Computed values

Calculations on dissociative electron attachment to gas-phase AsH2(CF3) yielding H⁻ and AsH(CF3) with B2GP-PLYP-D3(BJ)//ωB97X-D3(BJ) (remark: not checked against measurements) yield a 0 K thermochemical limit for the reaction of 2.54 eV. With r2SCAN, we obtain for In-doped wurtzite Al0.83Sc0.17N with In on 8.33% of cation sites (fully relaxed, single Al36Sc8In4N48 SQS) (remark: the same calculation in r2SCAN+rVV10 missed its lab check) a thickness coupling coefficient kt² of 10.1 %. Calculations on SiBr4 on clean Rh(111) (molecularly adsorbed at 1.01 per nm²) with rev-vdW-DF2 (remark: at best metastable, as a reacted form is lower in r2SCAN+rVV10) yield a d_min(Br_ads-Rh_surf) of 2.62 Å. Calculations on an O atom (bonded to 1 Ga and 3 Zn; 3.33 Å from the defect) at an O vacancy holding one H (charge -1; as H on metal; the missing O was bonded to 4 Zn; nearest metals Zn at 1.5 Å, Zn at 1.7 Å, In at 2.1 Å, Zn at 2.7 Å and Zn at 3.3 Å) in amorphous In-Ga-Zn oxide (In:Ga:Zn = 1:1:4) with HSE06 on r2SCAN geometries (remark: such values missed their lab check; a learned potential made the glass; it may ionize in a larger cell; metals trap two of the electrons, and in HSE06 such forms are almost never as stable as charge +1) yield a C_Q(¹⁷O) of 2.97 MHz. With PBE0-D3(BJ)//ωB97X-D3(BJ), we obtain for the gas-phase dissociative ionization e⁻ + MoCl3(NCMe)2 → MoCl3(NCMe) + MeCN⁺ + 2 e⁻ (NCMe: acetonitrile) (remark: not checked against measurements) a 0 K thermochemical limit for the reaction of 12.88 eV. With transition-state theory with Eckart tunneling on r2SCAN-D4//ωB97X-D3(BJ), we obtain for the insertion reaction SiCl(CH3)3 + SiH2 → CH3Si(CH3)2SiH2Cl in the gas phase (remark: the same calculation in ωB97M-V missed its lab check on rates; overstated, as the saddle lies below the reactants; may be far slower at low pressure) a log10 of the high-pressure-limit rate constant (cm³ molecule⁻¹ s⁻¹) at 100 °C of -10.4, a log10 of the high-pressure-limit rate constant (cm³ molecule⁻¹ s⁻¹) at 200 °C of -11.1, a log10 of the high-pressure-limit rate constant (cm³ molecule⁻¹ s⁻¹) at 300 °C of -11.6 and a log10 of the high-pressure-limit rate constant (cm³ molecule⁻¹ s⁻¹) at 400 °C of -11.9. Calculations on gaseous Me2SO (name: dimethyl sulfoxide) with PBE0-D3(BJ)//ωB97X-D3(BJ) yield a vertical ionisation energy (VIE) of 8.89 eV and an adiabatic IE of 8.58 eV. With r2SCAN, we obtain for a self-supporting film (orientation (110), thickness 0.68 nm) of MoSi2 (moly disilicide) (space group I4/mmm) (thickness: 3 atomic layers, adsorbate: H (ordered, top side only), coverage: 5.6 atoms/nm²) a z(H) − z(highest film atom) of 1.68 Å and a closest contact distance from adsorbed hydrogen to any molybdenum atom of 1.75 Å. Calculations on a surface Ti atom (bonded to F and 4 O; 1.4 Å below the surface's top heavy atom; one of 6 alike) of fluorinated anatase TiO2(001), with 4.7 terminal F per nm² with r2SCAN ΔSCF on r2SCAN+rVV10 geometries (remark: its lab check passed, but had no case like this; the real surface's full reconstruction is left out; less sure for a transition metal in a compound) yield a Ti 2p3/2 relative binding energy (substrate line set to zero) of -0.02 eV, an initial-state component of the Ti 2p3/2 binding energy shift with respect to the substrate line of -0.52 eV and a ΔBE_final(Ti 2p3/2) vs. substrate peak of 0.50 eV. Calculations on an unsupported 8-cation-layer (110) slab cleaved from ferroelectric o-HfO2 (Pca21) (polar axis ∥ c, double-sided H2O adsorption at 2 per 36 Å² per face) with PBEsol on r2SCAN+rVV10 geometries (remark: the same calculation in r2SCAN+rVV10 missed its lab check) yield a surface energy per unit area (mean of both faces, relative to the crystal and free H2O at 0 K) of 0.08 J m⁻² and a binding energy per adsorbed H2O relative to the pristine film (negative for favorable binding) of -1.829 eV. Calculations on Ru(EtCp)2 adsorbed on diamond(100)-(2×1), with one H on each dimer atom (molecularly adsorbed at 0.99 per nm²) with rev-vdW-DF2//r2SCAN+rVV10 (remark: not checked against measurements) yield an electronic adsorption energy ΔE_ads, exothermic negative of -0.67 eV. Calculations on the wet-etch reaction in which aqueous H3O⁺ hydrolyzes the Si-N bond of SiH3-NHSiH3 (a molecular model of polysilazane or H-rich nitride) (associative alternative to the lowest reaction path identified, at 1 M etchant with 3 more explicit waters) with LC-ωPBE-D3(BJ)/SMD//B3LYP-D4 (remark: this method missed its lab check; rough, as a constrained structure stands in for a saddle; ωB97M-V's Si-N barriers are far below those from measured etch rates) yield an activation free energy at 25 °C (largest rise from the reactants or any earlier minimum) of 38.0 kJ mol⁻¹. With rev-vdW-DF2//r2SCAN+rVV10, we obtain for the reaction Ru(tmm)(CO)3 → Ru(tmm)(CO)2* + CO (Ru(tmm)(CO)3 = tricarbonyl(trimethylenemethane)ruthenium) at a full inhibitor layer of ethanol (bound by EtOH + OH* → C2H5O* + H2O; 5.4 per nm²) on a-Al2O3 with a surface OH coverage of 7.2 per nm² (supercell area of 1.11 nm²) (remark: not checked against measurements; from a constrained structure, not a true saddle; one patch of a glass that a learned potential made; the slab has a lower form) a transition-state energy relative to the separated reactants of 4.63 eV, an energy barrier with respect to the adsorbed state of 5.10 eV and an inhibitor-induced shift in transition-state energy (inhibited minus uninhibited surface, each at its best site) of 3.76 eV. With r2SCAN on r2SCAN+rVV10 geometries, we obtain for a C atom (bonded to 2 H, C and Si) of intact adsorbed Si(nPr)Cl3 on Ru(0001) (clean surface) (surface coverage 0.99 nm⁻²) (remark: at best metastable, as a reacted form is lower) a C Bader charge (ground state) of -0.75 e, a Bader atomic charge q(C) in the core-hole final state, hole charge counted of -1.44 e and a number of electrons gained by the adsorbate on core-hole formation from Bader analysis, which overestimates the charge transfer of 0.44. Calculations on the elementary step CH3C(O)O* + O* → CH2C(O)O* + OH* on Ni(111) with harmonic transition-state theory on r2SCAN+rVV10//rev-vdW-DF2 (remark: the same calculation in rev-vdW-DF2 missed its lab check on barriers; the barrier may be too low, as DFT didn't follow the whole path) yield a log10 of the forward rate constant in site⁻¹ s⁻¹ at 200 °C and unit coverages of -0.6, a log10 of the forward rate constant in site⁻¹ s⁻¹ at 300 °C and unit coverages of 1.6, a log10 of the forward rate constant in site⁻¹ s⁻¹ at 400 °C and unit coverages of 3.1 and a log10 of the reverse rate constant in s⁻¹ at 300 °C, per site at unit coverages of 6.5. Calculations on Mo on S's site in free-standing monolayer 2H-WS2 with HSE06 yield a stable defect charge q (EF = midgap) of 0.00 e, a most positive stable charge state of 1 e and a lowest accessible stable charge state q of -1 e. With transition-state theory on rev-vdW-DF2//r2SCAN+rVV10, we obtain for the reaction O-[C6H15Si]* + Ru(EtCp)2 → O-Ru(EtCp)* + [C6H15Si]EtCp (Ru(EtCp)2 = bis(ethylcyclopentadienyl)ruthenium) at a full inhibitor layer of butyl(dimethylamino)dimethylsilane (bound by SiMe2(nBu)(NMe2) + H* → SiC6H15* + C2H7N; 0.7 per nm²) on SiOCH, modeled as methylated amorphous SiO2 with 2.8 Si-CH3 and 1.4 OH per nm² (in-plane cell area 1.45 nm², pressure of the gas 10 Pa) (remark: not checked against measurements; a higher saddle may lie on the way; from a constrained structure, not a true saddle; one patch of a glass that a learned potential made; the slab may have a lower form; with estimated vibrations) a log10 of the site-normalized net reaction rate in s⁻¹ at 150 °C, with competing channels neglected of -37.3, a log10 of the site-normalized net reaction rate in s⁻¹ at 250 °C, with competing channels neglected of -30.3 and a log10 of the site-normalized net reaction rate in s⁻¹ at 350 °C, with competing channels neglected of -25.6. With HSE06, we obtain for an aluminum-on-hafnium substitution next to a carbon-on-oxygen substitution in HfZrO4 (hafnium zirconate) (space group Pc) (alloy with ordered site occupancies, energetically preferred defect structure taken separately for each charge) (remark: the supercell may bias an open shell's anisotropy; not checked against measurements) a hydrostatic strain-induced shift in formation energy for charge state q = 0 at ΔV/V = -1.5% of 85 meV, a hydrostatic strain-induced shift in formation energy for charge state q = 0 at ΔV/V = +1.5% of -96 meV, a ΔE_form (-2% biaxial strain, (001) plane, q = 0) of -30 meV, a formation energy relative to the unstrained crystal at -1% strain under [100] uniaxial stress, defect charge 0 of -35 meV and a formation energy relative to the unstrained crystal at +1% strain under [100] uniaxial stress, defect charge 0 of 25 meV. Calculations on solid Zr2(C6H15NSi)2(NMe2)4 (C6H15NSi has SMILES CC(C)(C)[Si](C)(C)[N-2]) (molecular solid, P21/c, 2 f.u. per primitive cell) with rev-vdW-DF2 yield a mean bond length ⟨d(Zr–N)⟩ of 2.072 Å, a mean bridged Zr-Zr distance of 3.105 Å, a shortest intermolecular H···H distance of 2.20 Å, a closest approach of carbon and hydrogen atoms in different molecules of 2.88 Å and a shortest intermolecular C···C distance of 3.65 Å. With rev-vdW-DF2, we obtain for CNH adsorbed on Si-terminated TiSi2(111) (Strukturbericht C54) (remark: the surface itself rearranges) a d_min(C–Si), adsorbate C to surface Si of 1.91 Å, a d_min(C–Ti), adsorbate C to surface Ti of 2.19 Å, a d_min(N–Si), adsorbate N to surface Si of 1.83 Å, a d_min(N–Ti), adsorbate N to surface Ti of 2.22 Å, a C–N bond length in the adsorbate of 1.42 Å and a N–H bond length in the adsorbate of 1.02 Å. Calculations on the gas-phase reaction Fe(allyl)2 → Fe(allyl) + allyl with a collision-limit estimate on ωB97M(2)//PBE0-D3(BJ) (remark: not checked against measurements; far from the other functionals; a ground state's spin is unsure) yield a log₁₀ of the upper-bound high-pressure-limit rate coefficient in s⁻¹ at 200 °C of -22.1, a log₁₀ of the upper-bound high-pressure-limit rate coefficient in s⁻¹ at 300 °C of -14.8 and a log₁₀ of the upper-bound high-pressure-limit rate coefficient in s⁻¹ at 400 °C of -9.6. Calculations on the gas-phase reaction GaMeCl2 → GaCl2 + Me with a collision-limit estimate on ωB97M-V//PBE0-D3(BJ) (remark: not checked against measurements) yield a log₁₀ of the upper-bound high-pressure-limit rate coefficient in s⁻¹ at 200 °C of -17.0, a log₁₀ of the upper-bound high-pressure-limit rate coefficient in s⁻¹ at 300 °C of -10.9 and a log₁₀ of the upper-bound high-pressure-limit rate coefficient in s⁻¹ at 400 °C of -6.7. Calculations on the reaction O-H* + butanal → O-(butanal·H)* on Cu2O(100) model of the Cu native oxide, with 5.6 bridging OH sites per nm² (supercell area of 1.43 nm²) with optB88-vdW//r2SCAN+rVV10 (remark: r2SCAN+rVV10 missed its lab check on barriers) yield an energy barrier with respect to the adsorbed state of 1.47 eV and a transition-state energy relative to the separated reactants of 0.70 eV. Calculations on a carbon-on-oxygen substitution in corundum-type gallium sesquioxide (charge state +4, off-site C (interstitial–vacancy-like), free-carrier scattering neglected, defect concentration 1×10²⁰ cm⁻³, directionally averaged) with r2SCAN + T-matrix and Boltzmann transport (remark: this method missed its lab check on dopants that give free carriers) yield a lattice thermal conductivity at 300 K with defect scattering from the mass difference only of 16.3 W/mK. With PBEsol, we obtain for Co at the Cu(111)/B1-TaN(111) CSL interface (Ta termination) (1 solute per 0.72 nm², 13:9 surface unit cell match, twist angle 13.9°, TaN strain -2.3% and -2.3%) (remark: not checked against measurements; an idealized interface, with no sites tried inside the TaN; the partner has distorted) a segregation energy at the preferred site with respect to the substitutional position in bulk Cu (negative = exothermic) of -0.39 eV. With HSE06 ΔSCF on r2SCAN+rVV10 geometries, we obtain for a surface N atom (bonded to H and Si, and to Si of the adsorbate; donating an H bond to N; level with the adsorbate-free surface's top heavy atom) beside the adsorbed product of the step N-H* + SiH2(NEt2)2 → N-SiH2(NEt2)* + HNEt2 on β-Si3N4(0001) with 6.0 NH2 and 6.0 NH per nm² (coverage 0.67 per nm²) (remark: its lab check passed, but had no case like this; the product may have lower forms) a N 1s BE (vs. E_vac of the adsorbate-free surface, one-point calibration to experiment) of 401.42 eV and a N 1s relative binding energy (substrate line set to zero) of 0.98 eV. Calculations on the wet-etch step in which aqueous HF2⁻ breaks the Ge-Si bond of the SiGe cluster model Ge(SiH3)F2-SiH3 (explicit solvation by 3 further H2O, 1 mol dm⁻³ etchant, by an associative mechanism) with ωB97M-V/C-PCM//B3LYP-D4 (remark: this method missed its lab check) yield a G_rel of the 3rd intermediate (adduct, T = 25 °C, zero at isolated reactants) of 72.4 kJ mol⁻¹, a TS4 Gibbs energy ΔG referenced to the separate reactants at 25 °C (Ge–Si bond rupture) of 149.1 kJ mol⁻¹, a Gibbs energy of the fourth intermediate relative to the separated reactants (with the bond broken and a new group on the center, 25 °C) of 139.2 kJ/mol and a ΔG(separated reactants → product complex) at 25 °C of -32.3 kJ mol⁻¹. Calculations on Ca-doped wurtzite Al0.67Sc0.33N with 12.5% cation substitution and compensating N vacancies on 4.17% of N sites (fully relaxed, single Al26Sc16Ca6N46 SQS) with r2SCAN+rVV10 yield a static relative permittivity εr normal to c at constant strain of 10.30 and a static k value along c at fixed strain of 16.73. Calculations on aqueous Si–Cl bond breaking by H2O with HF as promoter in SiH2(SiH3)–Cl (cluster model for Si following halogen-based etching) (explicit solvation by 3 further H2O, 1 mol dm⁻³ etchant, by an associative mechanism) with r2SCAN-D4/SMD//B3LYP-D4 (remark: this method missed its lab check; rough, as its top isn't a saddle) yield an activation free energy at 25 °C (largest rise from the reactants or any earlier minimum) of 35.5 kJ mol⁻¹ and a log₁₀(k_TST/s⁻¹) per bond (25 °C, [etchant] = 1 M) of 6.6. Calculations on gaseous TaCl5(PH3) (name: pentachloro(phosphine)tantalum) with binary-encounter-Bethe (BEB) theory on Hartree-Fock orbitals with an ωB97M-V threshold (remark: not checked against measurements; Hartree-Fock's electronic state may differ from DFT's) yield a peak value of the total electron ionisation cross-section Q_ion of 22.9 Å² and an electron energy at which the ionization cross section peaks of 71 eV. With r2SCAN-D4//PBE0-D3(BJ), we obtain for the gas-phase reaction GaMe2(NC4H8) → GaMe2 + NC4H8 (NC4H8: pyrrolidino) (remark: not checked against measurements) a ΔH_diss(298 K) of the bond of 301.9 kJ mol⁻¹. Calculations on the aqueous cleavage of the Si-Sb bond of SiH2(OH)-SbH2 (a cluster model of antimony-doped silicon) by HF (explicit solvation by 3 further H2O, 1 mol dm⁻³ etchant, by an associative mechanism) with ωB97M-V/SMD//B3LYP-D4 (remark: this method missed its lab check) yield a Gibbs energy change ΔG for forming the prereaction complex from the separated reactants at 25 °C of 22.9 kJ mol⁻¹, a Gibbs free energy of the first transition state (Si-F bond formation and 2 H transfers) relative to the separated reactants at 25 °C of 55.8 kJ mol⁻¹, a Gibbs free energy of the first intermediate (adduct) relative to the separated reactants at 25 °C of 48.5 kJ mol⁻¹, a Gibbs free energy of the second intermediate (bond cleaved, new group on the central atom) relative to the separated reactants at 25 °C of 30.0 kJ mol⁻¹ and a ΔG(separated reactants → product complex) at 25 °C of -73.0 kJ mol⁻¹.